Calculated properties

Compound; Symmetry; Functional; Remark; E_mix (ref. CsO4Br and CsO4I, both I41/amd) [meV atom⁻¹]
Cs2O8IBr; I-4m2; SG4; doubtful: the cell and its end members may not have kept one structure; 0.915